DFT results

[HSE06-D3(BJ)//r2SCAN+rVV10 with a ωB97M-V cluster correction] α-cristobalite SiO2(101) with 4.9 single silanols per nm², etch step (*O)3SnF + HF(g) → (*O)2SnF2···*OH (HF adding across the Sn-O back bond; Sn in place of the reacting Si atom), 1.63 nm² cell (remark: r2SCAN+rVV10 missed its lab check on barriers; a lower adsorbed state, with the proton already passed, may exist): activation energy from the adsorbed state = 0.29 eV
[HSE06-D3(BJ)//r2SCAN+rVV10] clean Si(111)-2×2 with adatoms, reaction SiH3Cl(g) → SiH2Cl* + H* (dissociative adsorption; SiH2Cl goes to the Si rest atom and H to the Si adatom) at an adatom and the nearest rest atom (bare Si and bare Si), simulation cell of area 1.54 nm² (remark: r2SCAN+rVV10 missed its lab check on barriers): activation energy from the adsorbed state = 0.52 eV, transition state energy ETS referenced to the non-interacting reactants = 0.04 eV, reverse activation barrier Ea,r = 2.29 eV, overall barrier height, max(Ej − Ei) over all states i and later states j = 0.52 eV